hcp Ru (11-21)[1-100] symmetric tilt grain boundary containing Cu, one impurity atom per 0.84 nm²
functional: GGA-PBEsol
remark: the same calculation in r2SCAN missed its lab check
min E_seg vs. substitutional solute in bulk Ru (E_seg < 0: segregation favored): -0.56 eV